dried amorphous SiO2, with strained, exposed Si and 1.4 free OH per nm², C atom (bonded to 3 H and C) of intact adsorbed EtOH, coverage 0.69 per nm² / PBEsol ΔSCF on r2SCAN+rVV10 geometries (remark: not checked against measurements; one small patch, and a learned potential made the glass; the surface is metastable, as it has a lower form) / core-level C 1s binding-energy shift (relative to C bonded to 3 H and C in gaseous EtOH) 0.59 eV
clean Ru(0001) surface, C atom (in C6H7; bonded to 3 H and C) of reacted Pt(MeCp)Me3 (split into C2H6Pt (on Ru), C6H7 (on Ru) and CH3 (on Ru)), coverage 0.99 × 10¹⁴ cm⁻² / PBEsol ΔSCF on r2SCAN+rVV10 geometries (remark: not checked against measurements; other products may be lower) / core-level C 1s binding-energy shift (relative to C bonded to 3 H and C in gaseous Pt(MeCp)Me3, after adding the adsorbate-free surface's work function) -1.27 eV